DFT results

1. 4H-SiC [P63mc], Cl on C's site next to N on C's site, 4H polytype, charge +1, spin 1/2, on the hexagonal site of C and the hexagonal site of C, about C1 symmetry, nucleus: C with 4 Si at 1.83 to 1.91 Å, 1.83 Å from the atom with the most spin: DD-PBE0 on HSE06 geometries isotropic HFCC for ¹³C 30.3 MHz, anisotropic ¹³C HFC A_aniso (A∥ = A_iso + 2A_aniso) 1.58 MHz, local spin population from Voronoi analysis 0.029 electrons
2. subsurface interstitial S under the Ru(10-11) surface, 1.5 S atoms/nm², most stable site 2.15 to 4.3 Å deep: rev-vdW-DF2 (remark: this method missed its lab check on pure metals; a host atom moved far off its site) absorption energy (S referenced to gas-phase H2S − H2, negative = exothermic) 2.51 eV, relative energy vs. surface S 5.64 eV
3. antimonselite (antimony(III) selenide), bismuth atom occupying a selenium lattice site (BiSe), 4c Wyckoff site, 3 Sb neighbors, mean distance 2.87 Å: r2SCAN+rVV10 with HSE06 band edges (remark: spin-orbit coupling matters here, and is left out; a lower state may be missing; this method missed its lab check) (+/−) defect level above the top of the valence band 0.82 eV, (+/−) defect level below the bottom of the conduction band 0.59 eV
4. reaction Al(iPr-amd)I* → AlI* + iPr-amd* on Al-terminated Ni2Al3(10-11), iPr-amd: N,N'-diisopropylacetamidinate: r2SCAN+rVV10//rev-vdW-DF2 (remark: this method puts whole depositions too far uphill) surface reaction energy ΔE, each adsorbate in its own cell -0.16 eV
5. first intermediate in the aqueous cleavage of the W-O bond of WO2(OH)-OWO2OH (a cluster model of WO3) by oxalic acid, 3 further explicit waters, etchant at 1 mol/L, a path on which the metal first binds the new group; at this point: with the bond whole and a new group other than water on the metal: ωB97M-V/SMD//B3LYP-D4 Wiberg index of the scissile W–O bond to the leaving group 0.69, IAO partial charge of the central W 2.12 e, IAO charge on the leaving O -0.81 e
6. rock salt-type AlN:B,Lu (4.17% B, 4.17% Lu, relative to all cations), fully relaxed, single Al44B2Lu2N48 SQS: DFT (LDA) (remark: the same calculation in HSE06 missed its lab check) calculated band gap (counting any defect levels) 3.12 eV
7. stibnite Sb2S3 [Pnma], Ca on Sb's site, on the 4c site with 6 S neighbours at a mean 2.84 Å, with the pure elements as reservoirs: r2SCAN+rVV10 with HSE06 band edges (remark: a lower state may be missing; not checked against measurements) formation energy with the Fermi level at midgap -4.06 eV, lowest-formation-energy charge state at midgap -1 e
8. the reaction 1/3 [CuCl]3(g) + 1/4 (CH3)2NNH2(g) → Cu(s) + 1/4 CH2NH(g) + 1/4 HCN(g) + HCl(g): optB88-vdW//rev-vdW-DF2 (remark: this method missed its lab check, putting depositions too far uphill) ΔE_rxn (electronic) 0.34 eV, ΔG_rxn (200 °C, each gas at 1 bar) -0.37 eV, ΔG_rxn (300 °C, each gas at 1 bar) -0.49 eV, ΔG_rxn (400 °C, each gas at 1 bar) -0.61 eV
9. SiHCl2 on Si-terminated tetragonal WSi2(112) with 8.0 preadsorbed Cl atoms per nm², A = 1.24 nm²: rev-vdW-DF2 (remark: the surface itself rearranges; the layer rearranges into a lower form than its reference; the layer has a lower arrangement that the search missed; may include a further rebuilding of the surface) net Bader charge of the adsorbate -0.02 e, ΔΦ (after minus before adsorption) 0.19 eV, highest harmonic wavenumber of the adsorbate 2203 cm^-1
10. hydrogen-terminated silicon (111) with one Si-H bond per top-layer atom, etch step (*Si)3SiBr + H2O(g) → (*Si)2SiBr(OH) + *SiH (H2O breaking the Si-Si back bond), in-plane cell area of 1.15 nm²: r2SCAN+rVV10 (remark: not checked against measurements) reactant adsorption energy (negative if bound) -0.18 eV, energy of the product state with respect to the non-interacting reactants 0.15 eV
11. In-Zn-O in the amorphous phase (In:Zn at. ratio 2:1), O atom (bonded to 3 In; 3.84 Å from the defect) at interstitial H (charge -1; as a hydroxyl; nearest metals Zn at 2.4 Å, Zn at 2.5 Å, Zn at 2.5 Å, Zn at 2.6 Å and In at 3.0 Å): DFT-r2SCAN (remark: such values missed their lab check; a learned potential made the glass; it may ionize in a larger cell; metals trap two of the electrons, and in HSE06 such forms are almost never as stable as charge +1) ¹⁷O quadrupolar coupling constant C_Q 4.49 MHz, quadrupolar asymmetry 0.31
12. Al(C2H5)3I* dissociating to Al(C2H5)3* + I* on Al/Cu-terminated η2-CuAl(001) (b < c < a): rev-vdW-DF2 (remark: this method missed its lab check; only an estimate, as no saddle converged) activation energy from the adsorbed reactant 0.52 eV